amorphous oxide with a metal composition of In:Ga:Zn = 1:1:4, O atom (neighbours Zn at 1.99 Å (which has 4 O), Zn at 2.01 Å (4 O), Zn at 2.11 Å (4 O), In at 2.18 Å (6 O)), defect-free, melt-quenched sample 4; r2SCAN ΔSCF (remark: not checked against measurements; a learned potential made the glass); core-level O 1s binding-energy shift (relative to its element's mean in the defect-free film) 0.01 eV
amorphous InGaZnO4 generated with a cooling rate of 3 K/ps, Zn atom (with a share of the trapped electrons; neighbours O at 2.08, 2.09 and 2.12 Å; nearest metal Ga at 2.38 Å; 4.52 Å from the defect) at interstitial H (charge -1; as a hydroxyl; nearest metals Zn at 2.5 Å, Ga at 2.7 Å, Ga at 2.8 Å, Zn at 2.8 Å and In at 2.9 Å); LAK ΔSCF on r2SCAN geometries (remark: not checked against measurements; a learned potential made the glass; metals trap two of the electrons, and in HSE06 such forms are almost never as stable as charge +1; without the cell's charged background, about 0.2 eV higher per unit of positive charge); core-level Zn 2p binding-energy shift (relative to its element's mean in the defect-free film) 0.06 eV
gas-phase reaction Pd(dmamp)2 → Pd(dmamp) + dmamp, dmamp: 1-dimethylamino-2-methyl-2-propoxo; PBE0-D3(BJ); Pd-O distance to the leaving ligand in the reactant 1.983 Å; Pd-N distance to the leaving ligand in the reactant 2.053 Å; total Wiberg-Mayer bond order to the leaving ligand 0.84; Bader charge on the leaving ligand in the reactant -0.40 e; electronic dissociation energy to unrelaxed fragments 450 kJ/mol
alpha-quartz silicon dioxide [No. 154], oxygen vacancy adjacent to an oxygen vacancy, q = -1, S = 1/2, approximately C2 symmetry; DD-PBE0 on HSE06 geometries; net spin on all the O atoms 0.24 electrons; net spin on all the Si atoms 0.76 electrons
germanium-I, potassium interstitial, in the most stable geometry along its diffusion pathway; DFT (PBEsol) (remark: the same calculation in r2SCAN missed its lab check); relaxation volume (charge +1, Fermi level at the valence band top) 31.0 Å³; relaxation volume (charge +1, Fermi level at the conduction band bottom) 38.1 Å³
S-substituted β-Ga2O3 (C2/m, S on O sites, S/(S+O) = 5.56 at.%, 3.2×10²¹ cm⁻³), periodic array of neutral dopants, site beside 3 Ga (1 of them tetrahedral), at the undoped r2SCAN lattice, no spin-orbit coupling; HSE06 on r2SCAN geometries (remark: not checked against measurements; the valence band edge is ill-defined); shift on doping of the lowest level into which the valence band edge splits -0.234 eV; spectral weight of the lowest level into which the valence band edge splits 55 %; shift on doping of the second-lowest level into which the valence band edge splits 0.873 eV; spectral weight of the second-lowest level into which the valence band edge splits 30 %
reaction Ti(N(CH3)2)4* → Ti(N(CH3)2)3* + N(CH3)2* on Al-terminated γ-TiAl(110); optB88-vdW//rev-vdW-DF2 (remark: this method puts whole depositions too far uphill); reaction energy (each species adsorbed separately) -1.21 eV
gaseous MnI(CO)5, name: pentacarbonyliodomanganese; binary-encounter-Bethe (BEB) theory on Hartree-Fock orbitals with an ωB97M-V threshold (remark: not checked against measurements; its ionization threshold is unsure; Hartree-Fock's electronic state may differ from DFT's); electron-impact ionization rate coefficient (Maxwellian electrons, kT = 2 eV) 9.9e-16 m³/s; electron-impact ionization rate coefficient (Maxwellian electrons, kT = 3 eV) 5.8e-15 m³/s; electron-impact ionization rate coefficient (Maxwellian electrons, kT = 5 eV) 3e-14 m³/s; electron-impact ionization rate coefficient (Maxwellian electrons, kT = 10 eV) 1.4e-13 m³/s